DFT results

- monoclinic Y5Si4 (P21/c): r2SCAN average energy of a set of vacancies 1.30 eV
- scheelite SrWO4 (I41/a): HSE06+D3 formation energy from the elements -2.69 eV atom⁻¹ [lab value: formation enthalpy -398.3 kcal/mol, or -2.879 eV/atom (298 K)]
- La4GaI5 (C2/m): r²SCAN+rVV10 ρ 5.42 g/cc, ΔE vs. competing phases 11 meV per atom, cohesive energy 4.15 eV atom⁻¹, DOS(EF) 0.54 per eV per atom
- tetragonal CdZnS2 (P-4m2): HSE06 computed direct band gap 2.52 eV, computed Eg (with SOC) 2.49 eV, ρ 4.45 g/cc, ΔE vs. competing phases 18 meV per atom
- trigonal Ag2InGaO4(11-20) surface (P-3m1): r2SCAN surface energy γ 0.85 J/m2
- ε1-Cu3Ge (Pmmn): r²SCAN, Reuss's bound at 300 K BR (300 K, r2SCAN) 131.8 GPa
- tetragonal Cu4Hg8Ga3IrS16 (I-4): r2SCAN largest atomic magnetic moment 0.38 μB, saturation magnetization 0.00 T, energy advantage of parallel spin alignment over the best alternative arrangement -7 meV per magnetic atom
- monoclinic NiAsS3 (C2/m): r²SCAN+rVV10 bulk modulus B 40 GPa
- monoclinic Cu6Sn5(111) surface (C2/c): r2SCAN surface energy γ 0.88 J/m2
- tetragonal Hf16Ti16C31S (P4/mmm), treated as non-magnetic: r2SCAN ρ 9.03 g/cc, cohesive energy 7.47 eV atom⁻¹, DOS(EF) 0.146 per eV per atom
- Ge3As2P (C2/m): HSE06 computed direct band gap 1.40 eV
- Mn4FeSi3 (P-31m): r2SCAN formation energy from the elements -0.38 eV atom⁻¹